Calculated properties

Ba2Pd6AuGe (C2/m) by r²SCAN → field gradient Vzz (Ba) 1.84 ×10²¹ V/m², field gradient's asymmetry (Ba) 0.47, quadrupole coupling size (Ba) 10.5 MHz, highest NQR line (Ba) 5.44 MHz, field gradient Vzz (Ge) -13.2 ×10²¹ V/m², field gradient's asymmetry (Ge) 0.30
Sc8Y (I4/mmm, No. 139) by r²SCAN → field gradient Vzz (Y) -0.26 ×10²¹ V/m², field gradient's asymmetry (Y) 0.00